Simulation summary

r2SCAN+rVV10 gives CuSnAs in R3̄m an atomic volume of 20.5 Å^3/atom.

GGA-PBEsol predicts that Sc4AgNi2Cd in R-3m has an atomic volume of 17.8 Å^3/atom.